DFT results

trigonal HfMoS3Te in No. 156 (+1.6% biaxial strain parallel to (0001), zero out-of-plane strain) was studied in r2SCAN, where its density of states within about 0.2 eV of the Fermi energy equals 0.321 states/eV per atom. monoclinic AuSb in No. 11 was studied in HSE12s, where its density of states within about 0.2 eV of the Fermi energy equals 0.368 states/eV per atom and its mean magnitude of the group velocity on the Fermi surface equals 11.74 10⁵ m/s.